Formula	Case	Theory	Remark	Absolute IR intensity A per cell (E ∥ surface, both directions summed) [km/mol]
amorphous SiO2 surface model (OH coverage = 4.1 nm⁻²)	band of the O-H stretch of hydrogen-bonded OH bonded to Si (one mode per cell) at the reacting site before the step O-H* + O-Hf(OMe)3* → (O)2Hf(OMe)2* + MeOH (earlier: Hf(OMe)4 monomer binds at O-H and loses OMe as MeOH), A_cell = 1.5 nm²	PBEsol	not checked against measurements; one small patch, and a learned potential made the glass; rough, from few k-points	1800